Calculated properties

| formula | symmetry | method | remark | result |
|---|---|---|---|---|
| SnTa2S6 | P-1 | rev-vdW-DF2 | - | density of states within about 0.4 eV of the Fermi energy 0.239 states/eV per atom |
| Si4As3NO2 | P1 | HSE06 hybrid DFT | - | theoretical VBM–CBM gap 2.09 eV |
| TaPdTe5 | Cmcm | rev-vdW-DF2 | - | mean atomic volume 27.8 Å³/atom |
| Ti3Bi | I4/mcm | HSE06 hybrid DFT | doubtful: it includes the strain energy of another functional's geometry | ΔE_f -0.13 eV per atom |